RhAuZr (space group I4mm, No. 107) / MS-B86bl / density of electronic states g(E) within roughly 0.2 eV on either side of the Fermi level: 0.631 states/eV per atom / average v_F: 2.934 10⁵ m/s
V2Ga (space group I4/mmm), on the lattice of V2Al / HSEsol / theoretical band gap E_g: 0.00 eV
AgSr₂As (space group R3̄m, No. 166) / B1WC / theoretical band gap E_g: 0.99 eV
TlCoSi (space group P2₁/m, No. 11) / optB86b-vdW (remark: doubtful: it relaxed to a cell whose proportions differ from the given one's by over 8%) / volume: 16.9 Å3/atom